Calculated properties

GGA-PBEsol run on Mo4Ta3 (space group R-3m, No. 166) finished: density of states within about 0.2 eV of the Fermi level = 0.472 states/eV per atom, shear modulus (Hill average) = 107.4 GPa, Young's modulus (Hill average) = 282.0 GPa, elastic constant C11 = 391.2 GPa, elastic constant C12 = 175.9 GPa, elastic constant C13 = 194.7 GPa
r2SCAN+SOC run on C3HfMoTa2(11-20) surface (space group R3m, No. 160), 4.7 Å film finished: density of states within about 0.2 eV of the Fermi level = 0.484 states/eV per atom